Sr3BN3 (P4/mmm), gap: HSE06, wavelength: 589, thickness: 500
functional: r2SCAN with independent particles and HSE06's gap
difference in optical absorption threshold between polarizations: 0.31 eV
optical absorption coefficient α at 589 nm: 2.34 per μm
theoretical maximum solar cell efficiency for a film 500 nm thick: 17.7 %
independent-particle electronic dielectric constant: 5.00